First-principles data

Q: What does r2SCAN give for trigonal Sr₂IrGa₆ in P3̄m1, #164?
A: The unsigned quadrupole coupling constant (QCC) of Ga is 37.4 MHz and the highest Ga NQR frequency is 18.7 MHz.

Task: estimate the r2SCAN+rVV10 result for PaSn2Br8 in C2/m.
Answer: effective mass of electrons 27.00 m₀

Task: estimate the r2SCAN+rVV10 result for C10H6CoN6NaO8 in P-1.
Answer: elastic stiffness constant C11 31.8 GPa, elastic stiffness constant C12 16.7 GPa, elastic stiffness constant C13 23.9 GPa, elastic stiffness constant C22 36.7 GPa, elastic stiffness constant C23 24.3 GPa and elastic stiffness constant C33 60.4 GPa

Task: estimate the r2SCAN result for orthorhombic LaGdZr₂O₇ in Imma, #74.
Answer: ΔE to next VB (same spin) 0.00 eV

Q: What does r2SCAN give for orthorhombic K₃La(BO₃)₂ in Pnnm, #58?
A: The energy separation ΔE to the next valence band is 0.00 eV.

Task: estimate the r2SCAN result for hexagonal AcNi₃Cu₂ in P6/mmm, #191.
Answer: average Bader volume per Ac atom 22.1 Å^3, average Bader volume per Ni atom 14.1 Å^3 and average Bader volume per Cu atom 13.0 Å^3

Task: estimate the r2SCAN result for tetragonal VW₂Mo₅ in I4/mmm, #139.
Answer: optical dielectric constant (real part, 633 nm) -2.4 and imaginary part of the dielectric function at 633 nm 28

Q: What does r2SCAN+rVV10 shifted to the HSE06 gap give for monoclinic InSb₂S₄F in C2/m, #12?
A: The long-wavelength refractive index is 3.04, the ε∞ is 9.25, the index of refraction n for 589 nm light is 3.59, the Δn (long-wavelength limit) is 0.504, the birefringence Δn at 589 nm is 0.809 and the optical absorption edge at 1 μm⁻¹ (direct transitions only) is 1.98 eV.

Task: estimate the r2SCAN result for TaRu2Pt in P4/mmm.
Answer: density of electronic states at εF 0.70 per eV per atom

Task: estimate the r2SCAN+U result for monoclinic Fe₂Cr₃O₁₂ in P2₁/c, #14.
Answer: ΔE to next VB (same spin) 0.00 eV

Q: What does HSE06 give for orthorhombic RbTbZnTe₃ in Cmcm, #63 (remark: 4f levels left out)?
A: The calculated energy gap is 2.04 eV.

Q: What does r2SCAN give for tetragonal Zr₄NbC₄ in I4/m, #87?
A: The minimum zirconium–carbon bond distance d_min is 2.22 Å and the minimum niobium–carbon bond distance d_min is 2.25 Å.

Task: estimate the HSE06 result for Ba4PIBr2 in P2/m.
Answer: calculated energy gap 0.00 eV

Task: estimate the r2SCAN result for Ta5Ge3C in P63/mcm.
Answer: elastic stiffness constant C11 404 GPa, elastic stiffness constant C12 152 GPa, elastic stiffness constant C13 121 GPa, elastic stiffness constant C33 356 GPa and elastic stiffness constant C44 98.2 GPa

Q: What does HSE06 give for rhombohedral Tl₂NiRh₃F₁₂ in R3̄m, #166?
A: The calculated energy gap is 0.00 eV.

Q: What does r2SCAN+U give for Tl5Ce2Br12 in C2/m?
A: The modulus of the Ce atomic spin moment with SO coupling is 0.99 μ_B and the net spin moment with SOC is 0.99 μB per formula unit.